Simulation summary

| Compound | System | Theory | Remark | Result |
|---|---|---|---|---|
| Zr(0001) on a HfSiO4(100) substrate | - | r²SCAN+rVV10 | - | metal–substrate distance 1.78 Å |
| CsCl(110) covered by YGa2(11-20) | - | r²SCAN+rVV10 | - | shortest interatomic distance across the interface 2.73 Å; interface dipole 2.33 eV |
| 3C-SiC(100) contacted by HfOs | - | r2SCAN meta-GGA | - | interface energy 1.76 J m⁻² |
| Fd-3m MgCu2(110) on R-3m KDyS2(10-14) | - | r²SCAN+rVV10 | - | shortest interatomic distance across the interface 2.22 Å; interface dipole 1.29 eV |
| Si(100) contacted by α-FeSi2, with interfacial N | - | r²SCAN with HSE06 band edges | this method failed its lab check | ΦBn 0.69 eV; ΦBp 0.43 eV |
| GaTi/a-SiO2 | - | r2SCAN meta-GGA | a learned potential made the glass | effective work function of the metal on the dielectric 4.192 eV; metal work function after separation from the dielectric 4.103 eV; unrelaxed work of separation 0.791 J m⁻² |
| tin replacing silicon at the interface between Ti5Si3(10-11) and Si(001) | 0.56×10¹⁴ per cm² | r2SCAN meta-GGA | another sort of site lies lower; an idealized interface; this method failed its lab check | change in n-type Schottky barrier height (doped − undoped) -0.01 eV |
| BiTaO4(010) covered by WN(0001) | - | r²SCAN+rVV10 | this method failed a lab check: work of separation | ideal work of separation 0.74 J m⁻² |